DFT results

With PET-OMat-S (machine-learned potential), we obtain for Zr6CuZn (space group Pm-3) an energy of formation of -0.06 eV per atom. With HSE06, we obtain for HgZnSSe (space group P63mc) a volume of 24.5 Å³ per atom. Calculations on C22H24S2 (space group P-1) (at 2 GPa) with r2SCAN (remark: doubtful) yield a hole mass (harmonic mean over directions) of 2.302 m_e. With MS1, we obtain for TaCoCu4 (space group F-43m) a density of states within about 0.2 eV of the Fermi level of 0.410 states/eV per atom. With PBEsol, we obtain for Nb3Ru6AlAg2 (space group Immm) a volume of 14.8 Å³ per atom. Calculations on CaCdNb4O12 (space group C2/m) with PBEsol (remark: doubtful) yield a hole mass (harmonic mean over directions) of 1.326 m_e. With HISS, we obtain for Ca6Sc2O (space group Fm-3m) a volume of 31.6 Å³ per atom. Calculations on AuCu2Li (space group I-4m2) (+2.4% biaxial strain in the (110) plane) with r2SCAN yield a volume of 13.6 Å³ per atom. Calculations on CaGeO3 wollastonite (+0.8% biaxial strain in the (001) plane) with PET-OMAD-S (machine-learned potential) yield an energy relative to the unstrained cell of 0.920 meV/atom and a mean in-plane stress, positive in tension of 1.261 GPa. Calculations on PbHgTe2 (space group C2/m) (-2.4% biaxial strain in the (010) plane) with HSE06 yield a calculated band gap of 0.00 eV. Calculations on CuAl2-type AgIn2 (+1.5% uniaxial strain along [110]) with r2SCAN yield a density of states within about 0.2 eV of the Fermi level of 0.381 states/eV per atom. Calculations on Sb2Ga2SSe5 (space group Cm) (+1.5% uniaxial strain along [001]) with HSE06+D3 yield a calculated band gap of 0.89 eV. With r2SCAN, we obtain for TaCoSi (space group Cmcm) a volume of 13.1 Å³ per atom. Calculations on ZrGeSiN4 (space group Imma) (+0.5% biaxial strain in the (001) plane) with PBEsol yield a mean electron mass of 0.37 electron masses. Calculations on Ga2Al3BAs6 (space group Cm) (+2.4% biaxial strain in the (010) plane) with LAK yield a mean electron mass of 0.18 electron masses. Calculations on Ga6AlN2Sb5 (space group Cm) with HSE06 yield a calculated band gap of 0.00 eV. With MACE-MPA-0 (machine-learned potential), we obtain for Pb8Cd2SeS5Te4 (space group Cm) an energy of formation of -0.46 eV per atom. Calculations on C7H5P (space group Pc) with HSE06+BSE yield an energy of the lowest bright exciton of 2.822 eV. Calculations on V2Pt6B (space group Fm-3m) with PBEsol yield a density of states within about 0.2 eV of the Fermi level of 0.949 states/eV per atom, a spin polarisation near the Fermi level of 96.11 % and a largest spin moment on one atom of 2.105 μB. With MS-B86bl, we obtain for Fe3N2 (space group I4/mmm) (spins ferromagnetic) a density of states within about 0.4 eV of the Fermi level of 0.624 states/eV per atom, a spin polarisation near the Fermi level of -22.16 % and a largest spin moment on one atom of 2.553 μB. Calculations on V5RuGe2 (space group P-4m2) (-2.4% uniaxial strain along [100]) with AM05 yield a calculated band gap of 0.00 eV. With TPSS, we obtain for Sc2Pt8As (space group P4/mmm) a calculated band gap of 0.00 eV. With r2SCAN, we obtain for Co2Pt7 (space group Fmmm) a longitudinal speed of sound in a polycrystal of 4.406 km/s, a transverse speed of sound in a polycrystal of 2.213 km/s and an elastic Debye temperature of 302.8 K. With PBEsol, we obtain for PdPtBi2O8 (space group P2/m) (-0.5% biaxial strain in the (100) plane) (remark: doubtful: the cells may differ in a second way, such as a distortion that only some of them made, so their differences needn't come from the stated change) a strain normal to the (100) plane of 1.157 %.